[r²SCAN] rhombohedral LiLaSe2 (space group R-3m, No. 166): E_form = -2.0 eV/atom
[r²SCAN] tetragonal HfTa2N (space group P4/nmm, No. 129): E_form = -0.9 eV/atom
[r2SCAN+rVV10] monoclinic Sn(OH)Cl (space group C2/m, No. 12): E_form = -1.2 eV/atom
[r²SCAN] Ti2Sn3O10 (space group Cmmm): E_form = -2.4 eV/atom
[HSE] tetragonal CuCd2BO4 (space group I-42m, No. 121): E_form = -1.3 eV/atom
[HSEsol] orthorhombic Cu2CdSnTe2Se2 (space group Fmm2, No. 42): E_form = -0.4 eV/atom
[r2SCAN+rVV10] orthorhombic ordered HgTe0.25S0.75 (space group Pmn21, No. 31): E_form = -0.2 eV/atom
[r²SCAN] tetragonal HfVSi (space group P4/nmm, No. 129): E_form = -0.8 eV/atom